DFT results

bare Si0.5Ge0.5(100), with buckled dimers (p(2×2)), Cl atom (in Cl5Si2; bonded to Si; Cl-Si 2.10 Å) of reacted Si2Cl6 (split into Cl5Si2 (on Ge) and Cl (on Si)), coverage 0.82 per nm² by r²SCAN ΔSCF on r²SCAN+rVV10 geometries (remark: not checked against measurements; one random arrangement of the alloy; other products may be lower) -> EB(Cl 2p3/2) − EB(Cl 2p3/2, Cl bonded to Si in Si2Cl6 gas) -1.24 eV, initial-state contribution to the Cl 2p3/2 core-level shift relative to Cl bonded to Si in gas-phase Si2Cl6 0.75 eV, core-hole screening part of the Cl 2p3/2 CLS relative to Cl bonded to Si in an isolated Si2Cl6 molecule -1.99 eV
SiO2(101) (α-cristobalite, single SiOH: 4.9 nm⁻²), N atom (in C16H41HfN4; bonded to 2 C and Hf; N-C 1.46 Å, N-Hf 2.11 Å) of reacted Hf(NEt2)4 (turned into C16H41HfN4 (with H from the slab, on O)), θ = 0.61 nm⁻² by HSE06 ΔSCF on r²SCAN+rVV10 geometries (remark: not checked against measurements; other products may be lower) -> nitrogen 1s core-electron binding-energy shift relative to N bonded to 2 C and Hf in gaseous Hf(NEt2)4 -0.56 eV
amorphous Si3N4 with 4.3 NH2 and 4.3 NH per nm², etch step (*N)3Si(NH2) + HF(g) + HF(g) → (*N)3SiF + HF(g) + NH3(g) (HF replacing NH2, with a second HF as the proton's relay), 1.16 nm² cell, Si site starting with 1.73, 1.73, 1.79 and 1.79 Å bonds to N by r²SCAN+rVV10 (remark: this method missed its lab check on barriers; a higher saddle may lie on the way; its edge-sharing tetrahedra may be unusually reactive; one patch of a glass that a learned potential made; one site of one small amorphous model; the saddle covers only a later part of the step; the saddle covers only part of the step; the surface is metastable, as it has a lower form) -> reverse barrier from the adsorbed products 0.92 eV
GaN, Mn-vacancy pair (Mn_Ga–V_N), charge +3, spin 2, about Cs symmetry, nucleus: Mn with 3 N at 1.88 to 1.91 Å, part of the defect and with the most spin by PBEsol on HSE06 geometries (remark: not checked against measurements) -> manganese-55 quadrupolar coupling constant -106 MHz